ZrS2I2, sheet by HISS → ionization potential (IP) 7.09 eV